Computed values

compound  space group  theory  net moment [μB per atom]
Ir₂NiSc₄  I4/mmm, no. 139  r2SCAN meta-GGA  0.00
Y2IrGa3  P63/mmc  r2SCAN meta-GGA  0.00
YPd3S4  Pm-3n  r2SCAN meta-GGA  0.00
AlInZnSe₄  I4̄, no. 82  r²SCAN+rVV10  0.00